{"formula": "NbPdGe", "sg": "I4/mmm", "xc": "MACE-MPA-0 (machine-learned potential)", "ΔH_f [eV atom⁻¹]": -0.44}
{"formula": "Rh3PdGa2", "sg": "P-3m1", "xc": "vdW-DF2", "remark": "doubtful: it includes the strain energy of another functional's geometry", "ΔH_f [eV atom⁻¹]": -0.17}
{"formula": "Cs2KOI", "sg": "P4/mmm", "xc": "r²SCAN+D4", "ΔH_f [eV atom⁻¹]": -1.47}
{"formula": "Ti2HfVGe2", "sg": "P-4m2", "xc": "r2SCAN", "ΔH_f [eV atom⁻¹]": -0.53}